DFT results

- Cl adatom on clean β-Si3N4(0001), surface coverage 0.67 /nm²: r²SCAN+rVV10 (remark: the surface is metastable, as it has a lower form) Bader net charge on the adsorbed molecule or its fragments -0.77 e, vacuum-level change caused by the adsorbate 0.15 eV, absolute Hirshfeld spin moment of the adsorbate 0.01 μ_B
- one Mg atom replacing one Si atom 6.1 Å under the Si-terminated (111) face of CoSi2: r²SCAN+rVV10 on rescaled rev-vdW-DF2 geometries (remark: the same calculation in rev-vdW-DF2 missed its lab check on pure metals; the thin clean slab is slightly more stable with its upper planes slid) substitution energy E_sub (Mg on the Si site, elemental solid reference states) 1.51 eV
- gaseous GaMe2(OtBu): PBE0-D3(BJ) electric dipole moment 1.37 D, orbital energy of the HOMO -7.32 eV, computed E_gap (HOMO-LUMO) 6.92 eV, zero-point vibrational correction 517.8 kJ mol⁻¹, S°(298 K) 465 J/(mol K), harmonic wavenumber of the strongest infrared band 3131 cm⁻¹
- the gas-phase reaction Bi(SiMe3)Cl2 → BiCl2 + SiMe3: a collision-limit estimate on CCSD(T)//PBE0-D3(BJ) (remark: not checked against measurements) maximum possible log10 k∞ at 200 °C, k∞ in s⁻¹ -6.2, maximum possible log10 k∞ at 300 °C, k∞ in s⁻¹ -1.8, maximum possible log10 k∞ at 400 °C, k∞ in s⁻¹ 1.3